First-principles data

When monoclinic ordered Mg0.5Zn0.5O (Pm) ((001)-plane biaxial strain: +1%) is calculated with PBE, the distance from oxygen to the furthest atom in its first coordination sphere is 2.191 Å and the lattice strain Δd/d0 of the (001) planes is -0.573 %.
When monoclinic BiSbO4 (P21/c) ((001)-plane biaxial strain: -3%) is calculated with PBEsol, the distance from oxygen to the furthest atom in its first coordination sphere is 2.038 Å and the lattice strain Δd/d0 of the (001) planes is 4.026 %.